Computed values

Q: What does r²SCAN, with independent particles give for Ca4Ni3In16 [Pmm2]?
A: The film's extinction coefficient k at 193 nm is 1.96, the film's refractive index n at 193 nm is 0.62 and the thickness for an optical density of 3 at 193 nm is 60 nm.

Task: estimate the r²SCAN, with independent particles result for RhNi5Fe6 [Cmmm, no. 65].
Answer: film's extinction coefficient k at 193 nm 1.72, film's refractive index n at 193 nm 1.09 and thickness for an optical density of 3 at 193 nm 65 nm

Task: estimate the r²SCAN+U with the gap of HSE06, with independent particles result for V2Sc4O9 [P-3c1, no. 165].
Answer: film's extinction coefficient k at 193 nm 0.25 and film's refractive index n at 193 nm 2.62

Q: What does r²SCAN+rVV10, with independent particles give for Sb4Se3 [R-3m, no. 166]?
A: The film's extinction coefficient k at 193 nm is 1.56 and the film's refractive index n at 193 nm is 0.86.

Task: estimate the r²SCAN, with independent particles result for In3SbTe2 [Immm].
Answer: film's extinction coefficient k at 193 nm 1.88 and film's refractive index n at 193 nm 1.23

Q: What does r²SCAN, with independent particles give for Y2CTe [R-3m, no. 166]?
A: The film's extinction coefficient k at 193 nm is 2.01 and the film's refractive index n at 193 nm is 2.10.

Task: estimate the r²SCAN, with independent particles result for HgRh4Y3 [R-3m, no. 166].
Answer: film's extinction coefficient k at 193 nm 2.16, film's refractive index n at 193 nm 1.52 and thickness for an optical density of 3 at 193 nm 50 nm

Task: estimate the r²SCAN, with independent particles result for ZnFe8 [I4/mmm, no. 139].
Answer: film's extinction coefficient k at 193 nm 1.27, film's refractive index n at 193 nm 1.24 and thickness for an optical density of 3 at 193 nm 87 nm

Q: What does r²SCAN+rVV10, with independent particles give for BiAgPd3 [P2_1/m, no. 11]?
A: The film's extinction coefficient k at 193 nm is 1.57, the film's refractive index n at 193 nm is 1.45 and the thickness for an optical density of 3 at 193 nm is 70 nm.

Task: estimate the r²SCAN+U with the gap of HSE06, with independent particles result for NiSO4 [Cmcm].
Answer: film's extinction coefficient k at 193 nm 0.35 and film's refractive index n at 193 nm 1.83

Q: What does r²SCAN+U with the gap of HSE06, with independent particles give for scheelite-type terbium chromate(V)?
A: The film's extinction coefficient k at 193 nm is 0.85 and the film's refractive index n at 193 nm is 2.49.

Task: estimate the r²SCAN, with independent particles result for BiZnAs [P1, no. 1].
Answer: film's extinction coefficient k at 193 nm 2.10 and film's refractive index n at 193 nm 0.89

Q: What does r²SCAN+U+rVV10 with the gap of HSE06, with independent particles give for Ba2S3 [I41md]?
A: The film's extinction coefficient k at 193 nm is 1.33 and the film's refractive index n at 193 nm is 2.79.

Task: estimate the r²SCAN, with independent particles result for CuPt2Zr [Pmmn, no. 59].
Answer: film's extinction coefficient k at 193 nm 2.32, film's refractive index n at 193 nm 1.50 and thickness for an optical density of 3 at 193 nm 47 nm

Task: estimate the r²SCAN, with independent particles result for LaScPt [P4/nmm].
Answer: film's extinction coefficient k at 193 nm 1.98, film's refractive index n at 193 nm 1.14 and thickness for an optical density of 3 at 193 nm 56 nm

Task: estimate the r²SCAN, with independent particles result for SnPdPr [Pnma, no. 62].
Answer: film's extinction coefficient k at 193 nm 1.88, film's refractive index n at 193 nm 1.47 and thickness for an optical density of 3 at 193 nm 58 nm